NdCoC2 (Amm2)
functional: r2SCAN meta-GGA
electrical resistivity of a square nanowire 8 nm wide at 300 K (r2SCAN): 89.1 μΩ·cm

LiZrSe2 (I41/amd), (0 0 1) face
functional: r2SCAN meta-GGA
E_surf: 0.37 J m⁻²

TiNbN2 (P63/mmc), (10-13) face
functional: r2SCAN meta-GGA
E_surf: 1.92 J m⁻²

Cu2In2Te3S (C2), (2 0 -1) face
functional: r2SCAN+rVV10
E_surf: 0.53 J m⁻²

Ti5Si3 (pentatitanium trisilicide) (P63/mcm)
functional: r2SCAN meta-GGA
ΔEf: -0.80 eV per atom
observed: formation enthalpy -580 kJ/mol, or -0.75 eV/atom (298 K)

NbGeSb (P4/nmm), spin-orbit: if heavy
functional: the Boltzmann equation for a metal (on r2SCAN's electron-phonon coupling, with PBEsol's spin-orbit correction)
phonon-limited electrical resistivity at 300 K (r2SCAN, including any spin-orbit correction): 45.13 μΩ·cm
e-ph-limited resistivity at 300 K, minimised over current direction: 39.69 μΩ·cm
ratio of the largest to the smallest principal resistivity: 1.57
electron mean free path λ at 300 K (r2SCAN, with any SOC correction): 13.2 nm
r2SCAN Drude scattering time τ of electrons at 300 K, including any SOC correction: 28.6 fs
300 K resistivity of 8-nm-wide square nanowires from r2SCAN, corrected for spin-orbit interaction where applicable: 101.5 μΩ·cm

C40 titanium disilicide (P6222), (11-21) face
functional: r2SCAN meta-GGA
E_surf: 1.77 J m⁻²

Ti2WB4 (Imm2)
functional: r2SCAN meta-GGA
bulk modulus B: 282 GPa

KAg2As (I41/amd)
functional: HSE06+D3
atomic volume: 30.7 Å^3/atom

CsCdSb (P63/mmc), temperature: 300
functional: Boltzmann equation in PET-MAD, on a structure that the potential relaxed and DFT didn't
MLIP-BTE fraction of phonon thermal conductivity arising from intermode tunneling at 300 K: 2.00 %
4ph share of the total scattering rate of heat-carrying phonons at 300 K (phonon BTE with an ML potential): 23.0 %
mean free path above which phonons carry half of the heat at 300 K (Boltzmann transport, machine-learned potential): 19.4 nm
lattice thermal conductivity along the a axis at 300 K from the Boltzmann transport equation with a machine learning interatomic potential: 2.57 W m⁻¹ K⁻¹
phononic thermal conductivity κph parallel to the crystallographic b axis at 300 K from the BTE with a machine learning potential (MLP): 2.57 W m⁻¹ K⁻¹
MLIP-based BTE lattice thermal conductivity along c at 300 K: 1.09 W m⁻¹ K⁻¹

Ba2LaNbO6 (P21/c)
functional: r2SCAN meta-GGA
ΔEf: -3.30 eV per atom

chalcopyrite-type BeSiP2
functional: r2SCAN, at 300 K with vibrations
r2SCAN volume at 300 K including vibrational effects: 16.84 Å^3/atom

SiC (carborundum) (R-3m)
functional: HSE06 with spin-orbit coupling where it matters, at 300 K
HSE06 density-of-states hole mass mdh: 1.45 m0

LaAlTeO6 (P312), temperature: 300
functional: Boltzmann equation in r2SCAN
r2SCAN BTE lattice thermal conductivity at 300 K, averaged over x, y and z: 8.31 W m⁻¹ K⁻¹
minimum over directions of the lattice thermal conductivity κl at 300 K from r2SCAN Boltzmann transport: 7.26 W m⁻¹ K⁻¹
κL,max/κL,min at 300 K (r2SCAN, BTE): 1.22
average phonon broadening relative to mode frequency at 300 K from the BTE with the r2SCAN functional: 1.13 %
ratio of coherence conductivity κc to total lattice thermal conductivity κL at 300 K (BTE with the r2SCAN functional): 2.21 %

Li5CuO3 (Imm2)
functional: r2SCAN+U
bulk modulus B: 93 GPa

CuGa2AsS2 (I-4m2)
functional: r2SCAN with the gap of HSE06, with independent particles
maximum principal index of refraction at λ = 1550 nm: 2.92

ZnAl2Te4 (I-42m), wavelength: 193
functional: HSE06 with independent particles, at long wavelengths
independent-particle refractive index n(λ → ∞) from the HSE06 band structure: 2.64
HSE06 independent-particle birefringence in the long-wavelength limit: 0.017

TaW2ReS8 (Amm2)
functional: HSE06+D3
atomic volume: 18.5 Å^3/atom

Ti3GaC2 (P63/mmc)
functional: r2SCAN meta-GGA
bulk modulus B: 173 GPa

CaMg2N2 (calcium magnesium nitride) (P-3m1), temperature: 300
functional: r2SCAN meta-GGA
κL along c at 300 K (r2SCAN-BTE): 13.29 W m⁻¹ K⁻¹

Mg3B5C (P-62m)
functional: r2SCAN meta-GGA
atomic volume: 9.1 Å^3/atom

MgCd2Sb2 (P42/nmc)
functional: r2SCAN meta-GGA
net magnetic moment μ: 0.00 μB per atom

Zr3Al2SiC5 (P63mc)
functional: r2SCAN+rVV10
intermediate principal plasma energy normalized to the largest: 1
total solar absorptance of a smooth, flat surface: 55 %
luminous transmittance in daylight (10 nm film): 51 %
−Re(ε)/Im(ε) at a wavelength of 633 nm: 0.00
optical reflectance for 633 nm light: 35 %
reflectance contrast between polarisations at 633 nm: 23 points

Rb2WO3(TeO3) (P-43m)
functional: r2SCAN meta-GGA
net magnetic moment μ: 0.00 μB per atom

MgB2C (Cmcm)
functional: r2SCAN meta-GGA
bulk modulus B: 162 GPa

Re2IrB6 (Pmmn)
functional: HSE06 hybrid DFT
calculated band gap: 0.00 eV

Cu2CdSiSe2S2 (C2)
functional: r2SCAN meta-GGA
ε∞ (r2SCAN): 7.55

Hf2Ni (I4/mcm), (3 1 2) face, non-spin-polarized
functional: r2SCAN meta-GGA
E_surf: 2.07 J m⁻²

Cu2SiTe2Se (Cmc21)
functional: r2SCAN meta-GGA
net magnetic moment μ: 0.00 μB per atom

KBaHfTaO6 (F-43m)
functional: a fit to the RPA's screening (on r2SCAN's bands)
screening wavenumber: 1.42 Å⁻¹

RbK4Ba (P-3m1)
functional: r2SCAN meta-GGA
ωp,min over all directions: 3.17 eV
free-carrier plasma frequency along the direction where it is highest: 3.32 eV
plasma frequency along the a axis: 3.32 eV
plasma frequency along the b axis: 3.32 eV
ħω_p,c: 3.17 eV
rms Fermi velocity: 5.69 10⁵ m/s

ScZrNbMoC4 (P3m1)
functional: r2SCAN meta-GGA
net magnetic moment μ: 0.00 μB per atom